YGa2Al3N6 in P3m1; RPBE; directional harmonic mean hole mass ⟨1/m_h*⟩⁻¹: 0.866 m0
trigonal Sn7Si5 in P3m1, biaxially strained by -3% in the (0001) plane; GFN1-xTB (tight binding); volume: 27.6 Å3/atom
tetragonal In4Cl3Br in P4/mmm; PBEsol (remark: without LO-TO splitting); highest optical phonon frequency at Γ: 163 cm-1
rhombohedral PtTe in R-3m, biaxially strained by +1.5% in the (0001) plane; vdW-DF-cx; mean density of states in a window of roughly ±0.2 eV centred on E_F: 0.526 states/eV per atom; ⟨v_F⟩: 7.326 10⁵ m/s; total energy per atom referenced to zero strain: 5.332 meV/atom; mean biaxial stress (tension positive): 2.128 GPa
PbCl2 in Fm-3m; r2SCAN; calculated E_gap: 3.79 eV [observed: PbCl2 (orthorhombic, Pnma): band gap = 4.86 eV (5 K, from n=1 and n=2 excitons, assumed hydrogenic, exciton series)]
orthorhombic Na2FeO3 in Cmc21, biaxially strained by -0.5% in the (001) plane; PBEsol; cell length a: 10.17 Å; lattice parameter b: 6.451 Å; cell parameter along the c axis: 5.092 Å; calculated density: 2.978 g cm⁻³; mean NN distance: 1.924 Å; minimum first-shell distance around Na: 2.286 Å
tetragonal CdCoO2 in P4/mmm; CHGNet 0.3.0 (machine-learned potential) (remark: not the ground state); B_0: 165 GPa
Sn2TiS6, two-dimensional crystal; HSE06; calculated E_gap: 1.43 eV
rhombohedral Na2TaNbO6 in R3, biaxially strained by -1% in the (0001) plane; PBE; strain along the (0001) plane normal: 0.594 %
hexagonal ZrN in P63/mmc, -1.5% (0001) biaxial strain, out-of-plane dimension fixed; PBE; lowest q = 0 optical phonon frequency ν_opt (minus sign if imaginary): 180.6 cm-1
orthorhombic Mn2SeSO8 in Amm2; CHGNet 0.3.0 (machine-learned potential); volume: 13.3 Å3/atom
Al in I41/amd; PBE; ρλ perpendicular to the c-axis: 5.099 10⁻¹⁶ Ω m²; ρ_0 × λ (∥ c): 4.321 10⁻¹⁶ Ω m²
MgZn3S2Se2 in P3m1, +1% uniaxial strain along [1-100]; PBEsol; directional harmonic mean hole mass ⟨1/m_h*⟩⁻¹: 0.416 m0; total energy per atom referenced to zero strain: 0.433 meV/atom; uniaxial stress (tension positive): 0.727 GPa
trigonal Ga8P2As3Sb3 in P3m1; PBE; calculated E_gap: 0.00 eV
cubic Mg2TlAl in F-43m; PET-OMat-S (machine-learned potential); volume: 22.7 Å3/atom
tetragonal NaYAsBr in P4/mmm, biaxially strained by -2% in the (001) plane; PBEsol; total energy per atom referenced to zero strain: 10.57 meV/atom; mean biaxial stress (tension positive): -3.545 GPa
trigonal Hf2TiS3Se3 in P3m1, biaxially strained by -2.4% in the (0001) plane; PBE+D3(BJ); volume: 20.9 Å3/atom
cubic MgO in Fm-3m; PBE+D3(BJ); calculated density: 3.602 g cm⁻³; cell length a: 4.204 Å [observed: density = 3.58 g/cm³ (magnesia), a = 4.2 Å (periclase, fully sintered)]
Zr3GeO8 in Pmmm; PBEsol; directional harmonic mean hole mass ⟨1/m_h*⟩⁻¹: 2.070 m0
WHfSe2Te2 in P-6m2, +1% uniaxial strain along [11-20]; PBE+D3(BJ); mean density of states in a window of roughly ±0.2 eV centred on E_F: 0.576 states/eV per atom; total energy per atom referenced to zero strain: 0.021 meV/atom; uniaxial stress (tension positive): 0.105 GPa
ZnBi2TiO6 in P4/mmm; PBE; calculated density: 8.425 g cm⁻³; mean NN distance: 2.092 Å; cell length a: 3.917 Å; cell parameter along the c axis: 8.059 Å; min. NN distance for Bi: 2.652 Å
orthorhombic Zr2CSi in Pmm2; PBE; volume: 16.7 Å3/atom
GaAlAs2 in P3m1, +1% biaxial strain in the (0001) plane; PBEsol; cell length a: 4.051 Å; cell parameter along the c axis: 6.571 Å; calculated density: 4.384 g cm⁻³; mean NN distance: 2.473 Å; minimum first-shell distance around Ga: 2.475 Å; distance from gallium to the furthest atom in its first coordination sphere: 2.480 Å
Heusler Co2MnSb; PBE; ⟨v_F⟩: 4.280 10⁵ m/s; highest spin moment of any atom: 3.342 μB